DFT results

formula; symmetry; case; functional; remark; result
hexagonal TaTi2(10-11); P6/mmm; thickness t = 4.5 Å; r2SCAN+SOC; doubtful: the cells may differ in a second way, such as a distortion that only some of them made, so their differences needn't come from the stated change; DOS near EF (about ±0.2 eV) 1.752 states/eV per atom
monoclinic AgPdSr2(010); P21/m; thickness t = 9.2 Å; HISS; -; workfunction 2.6 eV
tetragonal Mn4UP2(100); P42/mnm; thickness t = 10.4 Å; HSE; doubtful: it includes the strain energy of another functional's geometry; specific surface energy 2.6 J m-2
CdGaNO; Pca21; (010) surface, 13.8 Å film; HISS; -; calculated band gap 2.5 eV
clinopyroxene InNaGe2O6; -; substitutional nitrogen on the oxygen site (2-fold site), site fraction 1/24; HSE; -; ΔE_sub 4.8 eV
cubic Mn2TaGe(110); Fm-3m; thickness t = 10.4 Å; rMS-RPBEl; -; "DOS near EF (about ±0.2 eV) 0.627 states/eV per atom; spin polarization around the Fermi energy -7.52 %; highest spin moment of any atom 3.430 Bohr magnetons"
monoclinic Sn6AuPdSb2(100); C2; thickness t = 11.6 Å; r²SCAN; -; DOS near EF (about ±0.2 eV) 0.382 states/eV per atom
ScRh2CoC; P4/mmm; Ir substituting for Rh, 1 in 12; r2SCAN+SOC; -; DOS near EF (about ±0.4 eV) 0.398 states/eV per atom